DFT results

monoclinic Hf3 P6 Sc2(10-1) surface in C2/m / r2SCAN meta-GGA / surface energy: 0.85 J/m²
Rb2Ni9In7 in P-3m1 / r2SCAN+rVV10 / volume: 19.3 Å³ per atom
trigonal La6 O36 Sb6 Tc1 Th1 Ti4 in P321 / r2SCAN meta-GGA (remark: the magnetic order is undecided) / largest atomic moment: 1.73 μB / magnetisation: 0.05 T / lead of parallel spins over the best other order: -0.2 meV per magnetic atom
rhombohedral Ca2 Pb1 Sn1 Te4 in R-3m / r2SCAN+rVV10 / bulk modulus: 43 GPa
monoclinic Ca3 Ge1 S1 Se3 in P21 / r2SCAN+rVV10 / bulk modulus: 49 GPa
SiS2 in C2/c / r2SCAN+rVV10, without spin-orbit coupling, averaged at 300 K, over all directions / mean hole mass: 1.83 mₑ
tetragonal H1 S1 Ta2 in P4/nmm / r2SCAN+rVV10 / energy of formation: -0.49 eV per atom
cubic Co5 Hf1 in F-43m / r2SCAN meta-GGA / largest atomic moment: 1.92 μB / magnetisation: 1.21 T / size of the spin polarisation at Fermi level: 53 % / lead of parallel spins over the best other order: 114 meV per magnetic atom
In8W7Se15S7 in R3 / r2SCAN+rVV10, harmonic / lowest optical phonon at Γ (negative if imaginary) by r2SCAN: 8 cm⁻¹ / highest phonon at Γ without the LO shift by r2SCAN: 426 cm⁻¹ / lowest phonon among the waves that double the cell (negative if imaginary) by r2SCAN: 5 cm⁻¹ / most imaginary phonon (negative, or 0 if there is none) by r2SCAN: 0 cm⁻¹ / top of the phonon spectrum by r2SCAN: 426 cm⁻¹ / mean phonon frequency by r2SCAN: 190 cm⁻¹
hexagonal Bi1 Sb1 Sm2(10-12) surface in P63/mmc / r2SCAN meta-GGA / surface energy: 0.93 J/m²
Cs2LiAlAs2 in Ibam / HSE06 hybrid DFT / calculated band gap: 2.15 eV
Ti2PbBi in C2 / r2SCAN meta-GGA / density: 8.52 g/cm³ / energy above competing phases: 137 meV/atom / cohesive energy: 3.69 eV/atom / states at Fermi level: 0.63 per eV per atom
orthorhombic Br1 S1 Sb1 in Pnma / an optimally tuned hybrid (PBE-based, with a spin-orbit correction) / calculated excess of the least direct gap over the band gap, by the optimally tuned hybrid: 0.15 eV
trigonal Ag2 Ba1 Se4 Si1 in P3121 / HSE06 with spin-orbit coupling / excess of the least direct gap over the band gap by HSE06 with spin-orbit coupling: 0.20 eV / narrowing of HSE06's band gap by spin-orbit coupling: 0.01 eV
cubic Ba6 O8 Zr1 in Fm-3m / HSE06 hybrid DFT / calculated band gap: 4.00 eV
TiTaN3 in R-3 / r2SCAN meta-GGA / net moment: 0.00 μB per atom
orthorhombic Cu1 O24 Zn23 in Cmmm / r2SCANh (remark: the magnetic order is undecided) / net moment: 0.02 μB per atom
tetragonal Te4 Th1 in P4/mcc / r2SCAN+rVV10 / volume: 37.8 Å³ per atom
rhombohedral Ge3 Mg4 O12 Ti1 in R-3 / r2SCAN meta-GGA / shear modulus: 102 GPa / Young's modulus: 258 GPa
Zr32C31 in Pm-3m, (100) surface / the study of a molecule's splitting in DFT (r2SCAN, on a path from the gas that only a learned potential relaxed) (remark: on the Zr8C7 side of (100)) / barrier to splitting gaseous H2 in r2SCAN: 0 eV
CuAlBPN4 in I-4 / r2SCAN+rVV10 / density: 4.58 g/cm³ / energy above competing phases: 116 meV/atom / cohesive energy: 5.46 eV/atom
rhombohedral Al1 Ba2 O6 Ta1 in R-3m / HSE06 hybrid DFT / calculated least direct gap: 5.04 eV / calculated band gap with spin-orbit coupling: 5.01 eV
Ta2Re in I4/mmm / r2SCAN meta-GGA / shear modulus: 134 GPa / Young's modulus: 344 GPa
monoclinic Mg2 O4 Zr1 in C2/m / a search for hops corrected in HSE06 (with a learned potential, which alone relaxed some or all structures) / migration barrier for interstitial Cu along the easiest path, by HSE06: 0.17 eV
tetragonal Al2 Ir1 Mn1 in I4/mmm / r2SCAN meta-GGA / calculated band gap: 0.00 eV
hexagonal In9 Se8 in P-6m2 / r2SCAN+rVV10, with faces that a learned potential relaxed and DFT didn't / formation energy of a 5 nm particle, from slabs that a learned potential relaxed and DFT didn't: -0.464 eV per atom
tetragonal Be2 Ir2 Zn1 in I4/mmm / r2SCAN meta-GGA / density: 13.60 g/cm³ / energy above competing phases: 45 meV/atom / cohesive energy: 5.15 eV/atom / states at Fermi level: 0.33 per eV per atom
orthorhombic La6 O6 Se3 Te2 Zn2 in Imm2, selenium-site arsenic / r2SCAN, against HSE06's band edges / defect's deepest level, from the nearer band edge: 0.71 eV / dopant acceptor level above the valence-band top: 0.71 eV
rhombohedral C2 Pd2 Ti3(0001) surface in R-3m / r2SCAN meta-GGA / surface energy: 0.98 J/m²
tetragonal As1 O25 Ta9 in I-4 / an optimally tuned hybrid with spin-orbit coupling / calculated band gap: 4.95 eV
monoclinic H2 Rb2 S1 Se1 in Pm / derived from HSE06, and from the study of self-trapping (r2SCAN, with the carrier's self-interaction removed), with any spin-orbit correction / calculated band gap, with any spin-orbit shift, less the depth of the self-trapped hole's level: 1.48 eV
gadolinium scandium aluminum garnet (Gd3Sc2Al3O12) / r2SCAN+rVV10 / energy of formation: -3.72 eV per atom